Computed values

Q: What does revTPSS give for Cr4Ru [I4/m] (+2% biaxial strain in the (001) plane, other dimensions held)?
A: The density of states within about 0.2 eV of the Fermi energy is 1.200 states/eV per atom.

Q: What does HSE06 give for Al2Pd [Fm-3m]?
A: The density of states within about 0.2 eV of the Fermi energy is 0.330 states/eV per atom and the mean Fermi speed is 12.41 10⁵ m/s.

Task: estimate the r²SCAN result for GaCu6Ge [P-6m2] (fixed Cu6SnGe cell).
Answer: density of states within about 0.2 eV of the Fermi energy 0.318 states/eV per atom

Task: estimate the HSE06 result for AgFrF5 [C2/m] (biaxial ε∥ = +2%, (010) plane).
Answer: density of states within about 0.2 eV of the Fermi energy 0.060 states/eV per atom

Task: estimate the MS-B86bl result for Hf2ZnN [R-3m] (+2.4% biaxial strain in the (0001) plane).
Answer: density of states within about 0.2 eV of the Fermi energy 0.372 states/eV per atom, mean Fermi speed 4.688 10⁵ m/s, E_strained − E_unstrained 14.56 meV/atom and ⟨σ∥⟩ (tension positive) 6.568 GPa

Q: What does r²SCAN give for Al4Cu [R-3m]?
A: The density of states within about 0.2 eV of the Fermi energy is 0.356 states/eV per atom, the directionally averaged bare plasma frequency is 8.684 eV, the ωp (basal plane) is 8.795 eV, the intraband plasma frequency ωp (E ∥ c) is 8.457 eV, the direction-averaged ρλ is 7.807 10⁻¹⁶ Ω m² and the ab-plane ρ × λ is 7.702 10⁻¹⁶ Ω m².

Task: estimate the MS2 result for HfIn [P21/m] (on the lattice of NbIn).
Answer: density of states within about 0.2 eV of the Fermi energy 0.810 states/eV per atom and mean Fermi speed 3.357 10⁵ m/s

Q: What does r²SCAN give for InGeTe2 [R-3m] (uniaxial strain ε = +0.5% along [1-100])?
A: The density of states within about 0.2 eV of the Fermi energy is 0.390 states/eV per atom, the mean Fermi speed is 7.633 10⁵ m/s, the E_strained − E_unstrained is 0.133 meV/atom and the applied uniaxial stress (σ > 0 for tension) is 0.256 GPa.

Task: estimate the HSE06 result for ω-Nb [P6/mmm] (+3% uniaxial strain along [1-100]).
Answer: density of states within about 0.2 eV of the Fermi energy 0.860 states/eV per atom, mean Fermi speed 5.384 10⁵ m/s, E_strained − E_unstrained 10.29 meV/atom and applied uniaxial stress (σ > 0 for tension) 5.684 GPa

Q: What does OFR2 give for InPd5 [P4/mmm]?
A: The density of states within about 0.2 eV of the Fermi energy is 0.935 states/eV per atom.

Task: estimate the PBEsol result for RuZnCaSi2 [I-4m2].
Answer: density of states within about 0.2 eV of the Fermi energy 0.513 states/eV per atom, VRH shear modulus G 55.64 GPa, VRH Young's modulus 143.7 GPa, elastic constant C11 172.2 GPa, elastic constant C12 79.38 GPa and elastic constant C13 84.11 GPa

Task: estimate the HSE12s result for ordered V3Ge0.5Sn0.5 [Pm-3].
Answer: density of states within about 0.2 eV of the Fermi energy 1.066 states/eV per atom

Q: What does r2SCAN+SOC give for TaWC2 [Pmm2]?
A: The density of states within about 0.2 eV of the Fermi energy is 0.591 states/eV per atom and the mean Fermi speed is 3.656 10⁵ m/s.

Q: What does optB88-vdW give for Mo5W [Cmmm]?
A: The density of states within about 0.2 eV of the Fermi energy is 0.619 states/eV per atom.

Q: What does r²SCAN give for AlNi2Mg [P6_3/mmc]?
A: The density of states within about 0.2 eV of the Fermi energy is 0.542 states/eV per atom.

Q: What does MS-B86bl give for WV2HfN4 [Pmm2] (fixed HfNb2WN4 cell)?
A: The density of states within about 0.2 eV of the Fermi energy is 0.347 states/eV per atom.

Task: estimate the HISS+SOC result for In3MgBa2 [Cm].
Answer: density of states within about 0.2 eV of the Fermi energy 0.400 states/eV per atom

Task: estimate the PBEsol result for MoSi2-type AlAu2 (+1.6% strain along [110], no Poisson relaxation).
Answer: density of states within about 0.2 eV of the Fermi energy 0.244 states/eV per atom, mean Fermi speed 11.46 10⁵ m/s, E_strained − E_unstrained 2.545 meV/atom and applied uniaxial stress (σ > 0 for tension) 2.931 GPa

Task: estimate the SOGGA result for ordered Si0.5Ge0.125Sn0.375 [P2] (uniaxial strain ε = -1.2% along [001]).
Answer: density of states within about 0.2 eV of the Fermi energy 0.050 states/eV per atom, E_strained − E_unstrained 0.833 meV/atom and applied uniaxial stress (σ > 0 for tension) -0.844 GPa

Q: What does r²SCAN give for GaLiNiSr [R3m]?
A: The density of states within about 0.2 eV of the Fermi energy is 0.636 states/eV per atom and the mean Fermi speed is 4.311 10⁵ m/s.

Q: What does r²SCAN give for TiSTe [P-3m1] (biaxial ε∥ = -3%, (0001) plane)?
A: The density of states within about 0.2 eV of the Fermi energy is 0.435 states/eV per atom.

Task: estimate the vdW-DF2 result for TiF [R-3m] (biaxial ε∥ = +1%, (0001) plane) (remark: doubtful: the average over energy may be far from the value at the Fermi level itself, and can even change the other way).
Answer: density of states within about 0.2 eV of the Fermi energy 0.385 states/eV per atom and mean Fermi speed 1.287 10⁵ m/s

Task: estimate the PBEsol result for Hf3MgN4 [Pm-3m].
Answer: density of states within about 0.2 eV of the Fermi energy 0.148 states/eV per atom, VRH shear modulus G 194.8 GPa, VRH Young's modulus 469.8 GPa, elastic constant C11 581.8 GPa, elastic constant C12 108.7 GPa and elastic constant C44 171.0 GPa

Q: What does SCAN+rVV10 give for fluorite-type CoSi2 [Fm-3m] (+2% biaxial strain in the (111) plane)?
A: The density of states within about 0.2 eV of the Fermi energy is 0.334 states/eV per atom, the mean Fermi speed is 7.610 10⁵ m/s, the E_strained − E_unstrained is 10.55 meV/atom and the ⟨σ∥⟩ (tension positive) is 6.424 GPa.

Q: What does r²SCAN give for Nb2WZr [Fm-3m]?
A: The density of states within about 0.2 eV of the Fermi energy is 1.333 states/eV per atom, the mean Fermi speed is 4.993 10⁵ m/s, the directionally averaged bare plasma frequency is 7.755 eV and the direction-averaged ρλ is 4.734 10⁻¹⁶ Ω m².

Task: estimate the vdW-DF-cx result for Sn2Co2Ba [I4/mmm].
Answer: density of states within about 0.2 eV of the Fermi energy 0.813 states/eV per atom, spin polarization around the Fermi energy 15.36 % and largest atomic spin magnetic moment 0.460 Bohr magnetons

Q: What does r2SCAN+rVV10 give for Ge2MnSe4 [R-3m]?
A: The density of states within about 0.2 eV of the Fermi energy is 0.381 states/eV per atom and the largest atomic spin magnetic moment is 3.920 Bohr magnetons.

Task: estimate the PBEsol result for RuK2O2F [P-3m1].
Answer: density of states within about 0.2 eV of the Fermi energy 0.582 states/eV per atom, spin polarization around the Fermi energy -30.33 %, VRH shear modulus G 45.69 GPa, VRH Young's modulus 118.0 GPa, elastic constant C11 171.0 GPa and elastic constant C12 74.21 GPa

Q: What does PBEsol give for AlIn2NSb2 [P3m1] (pressure: 2 GPa)?
A: The density of states within about 0.2 eV of the Fermi energy is 0.223 states/eV per atom, the directionally averaged bare plasma frequency is 2.349 eV, the ωp (basal plane) is 2.620 eV, the intraband plasma frequency ωp (E ∥ c) is 1.681 eV, the direction-averaged ρλ is 52.22 10⁻¹⁶ Ω m² and the ab-plane ρ × λ is 43.17 10⁻¹⁶ Ω m².

Q: What does BEEF-vdW give for GaB3N3As [R3m] (fixed AlB3N3As cell)?
A: The density of states within about 0.2 eV of the Fermi energy is 0.095 states/eV per atom.

Q: What does LDA give for InCu6Sb [P-6m2]?
A: The density of states within about 0.2 eV of the Fermi energy is 0.310 states/eV per atom.

Task: estimate the HISS result for GaCuV4 [Cmmm].
Answer: density of states within about 0.2 eV of the Fermi energy 0.673 states/eV per atom